Formula; Space group; Functional; Result
PtCu₆Ga; #187; PET-OMat-S (machine-learned potential); "G_Hill 40.98 GPa; aggregate Young's modulus Y (VRH) 112.3 GPa; C11 201.9 GPa; C12 128.4 GPa; C13 101.1 GPa; C33 233.9 GPa"
CrRuFeGa; #216; PET-OMat-S (machine-learned potential); "G_Hill 82.82 GPa; aggregate Young's modulus Y (VRH) 217.3 GPa; C11 276.3 GPa; C12 151.0 GPa; C44 99.84 GPa; Poisson's ratio (Voigt–Reuss–Hill average) 0.312"
Ta₇V; #166; SevenNet-l3i5 (machine-learned potential); "G_Hill 20.32 GPa; aggregate Young's modulus Y (VRH) 58.93 GPa; C11 220.1 GPa; C12 177.6 GPa; C13 186.2 GPa; C33 236.0 GPa"
SrCu₃Sn₄O₁₂; #204; r²SCAN; "G_Hill 97.23 GPa; aggregate Young's modulus Y (VRH) 250.6 GPa; C11 352.2 GPa; C12 120.1 GPa; C44 86.36 GPa; highest spin moment of any atom 0.649 Bohr magnetons"